Calculated properties

Within r²SCAN, Co_Hf in monoclinic hafnium oxide (spin-polarized, total moment 5 μB at charge state 0 and 4 μB at charge state -1) (remark: the same atoms are lower as another defect; the spin is unsure; the host also self-traps holes; such energies were too low in their lab check) is found to have a vertical optical transition energy for hole ionization at q = 0 of 1.23 eV.